Simulation summary

## Ag3Pd (space group Pm-3m, No. 221)
r2SCAN results
remark: doubtful: it includes the strain energy of another functional's geometry
enthalpy of mixing ΔH_mix with respect to pure Fm-3m silver and Fm-3m palladium: -72.39 meV atom⁻¹